- amorphous In-Ga-O with In:Ga = 1:5, O atom (bonded to 2 Ga; 2.83 Å from the defect) at an O vacancy holding one H (charge +1; as H on metal; the missing O was bonded to 1 In and 2 Ga; nearest metals Ga at 1.6 Å, Ga at 2.0 Å, In at 2.5 Å, Ga at 3.3 Å and Ga at 3.6 Å): LAK on r2SCAN geometries (remark: such values missed their lab check; a learned potential made the glass) quadrupole coupling C_Q of ¹⁷O -5.00 MHz
- SiO₂(101) surface (α-cristobalite) bearing 4.9 OH/nm² as single silanols, reaction O-MoCl4* + H2O2 → O-MoCl3(OOH)* + HCl (co-reactant's ligand exchange; following O-H* + MoCl5 → O-MoCl4* + HCl; the grafted Mo is bonded to one O of the surface), in-plane supercell area 1.63 nm²: r2SCAN+rVV10 (remark: this method missed its lab check on barriers; a lower path may exist; other bonds change too; the saddle may be that of another motion) reverse barrier (from the adsorbed products) 0.29 eV, overall barrier (largest rise from any state to a later one, desorption included) 1.11 eV
- amorphous Ga-Zn-O with Ga:Zn = 5:1, O atom (bonded to 2 Ga and 1 Zn; 2.58 Å from the defect) at an O vacancy holding two H (charge 0; as two H on metals; the missing O was bonded to 3 Ga; nearest metals Ga at 1.7 Å, Ga at 1.9 Å, Ga at 2.1 Å, Zn at 2.9 Å and Ga at 3.0 Å): DFT (r2SCAN) (remark: not checked against measurements; a learned potential made the glass; with the core hole its sign may differ) initial-state O 1s binding-energy shift (relative to its element's mean in the defect-free film) -0.19 eV, initial-state O 1s binding-energy shift (relative to the same atom without the defect) -0.23 eV
- amorphous Ga-Zn-O with Ga:Zn = 2:1, O atom (bonded to 2 Ga and 1 Zn; 3.60 Å from the defect) at an O vacancy holding one H (charge +1; as H on metal; the missing O was bonded to 3 Ga; nearest metals Ga at 1.8 Å, Ga at 1.9 Å, Ga at 2.8 Å, Ga at 3.5 Å and Ga at 3.7 Å): HSE06 on r2SCAN geometries (remark: such values missed their lab check; a learned potential made the glass; includes a lasting rearrangement of the glass) quadrupole coupling C_Q of ¹⁷O 5.11 MHz
- gas-phase dissociative electron attachment e⁻ + Hf(OMe)4(OMe2) → Hf(OMe)3(OMe2)⁻ (as loosely held pieces) + OCH3: B2GP-PLYP-D3(BJ)//ωB97X-D3(BJ) (remark: not checked against measurements) thermochemical threshold energy at 0 K 5.11 eV
- wurtzite AlN (P63mc), Ga on Al's site next to Zr on Al's site, charge 0, spin 1/2, about Cs symmetry, nucleus: Ga with 4 N at 1.92 to 1.96 Å, part of the defect, 3.32 Å from the atom with the most spin: hybrid DFT (HSE06) quadrupole coupling eQVzz/h of ⁶⁹Ga -8.66 MHz, field-gradient asymmetry η 0.67, net spin on the atom (in its Voronoi cell) 0.015 electrons, net s spin on the atom (in its PAW sphere) 0.005 electrons, net p spin on the atom (in its PAW sphere) 0.006 electrons, net d spin on the atom (in its PAW sphere) 0.002 electrons
- bare In0.5Ga0.5As(110), O atom (bonded to Ru, and to As and In of the surface) of intact adsorbed RuO4, coverage 0.69 per nm²: HSE06 ΔSCF on r2SCAN+rVV10 geometries (remark: not checked against measurements; the alloy is an ordered stand-in; a bond of the surface opens; less sure, as electrons probably drifted into a level that the hole pulls down) core-level O 1s binding-energy shift (relative to O bonded to Ru in gaseous RuO4) -3.35 eV
- amorphous GeSe2, reaction Ge-Se + NH3 → Ge-NH2 + H-Se of one molecule with one Ge-Se bond, at one 2.4 Å bond picked for a low product, with the attacked Ge bonded to 4 Se, and the leaving Se to 1 Se and 1 Ge at an angle of 108° to the bond: rev-vdW-DF2 on r2SCAN+rVV10 geometries (remark: the same calculation in r2SCAN+rVV10 missed its lab check on reaction energies; a learned potential made the glass) reaction energy (from the free gas and the empty glass, negative if favourable) 0.11 eV